DFT-PBEsol gives C3Ga3Sc in P-6m2 a near-Fermi-level density of states (DOS, window half-width ≈ 0.2 eV) of 0.562 states/eV per atom.